Formula & Space group & Functional & Result \\
\hline
Y2W4Ni3C3 & C2/c & r2SCAN meta-GGA & nearest-neighbour bond length d(W–C) 2.06 Å; nearest-neighbour bond length d(Y–C) 2.47 Å; nearest-neighbour bond length d(W–Ni) 2.64 Å \\
TlH$_4$Cl & C2/m & r²SCAN+rVV10 & H–H nearest-neighbor distance 0.75 Å; nearest-neighbour bond length d(H–Cl) 2.85 Å; nearest-neighbour bond length d(Tl–Cl) 3.11 Å \\
Ag3Cu2PuO6 & C2/m & r²SCAN+U & nearest-neighbour bond length d(Cu–O) 1.97 Å; nearest-neighbour bond length d(Ag–O) 2.04 Å; nearest-neighbour bond length d(Pu–O) 2.10 Å \\
Nb$_8$PdSi$_2$Sb$_4$ & I$\bar{4}$2m & r2SCAN meta-GGA & Si–Si nearest-neighbor distance 2.49 Å; nearest-neighbour bond length d(Nb–Si) 2.62 Å; nearest-neighbour bond length d(Pd–Sb) 2.64 Å \\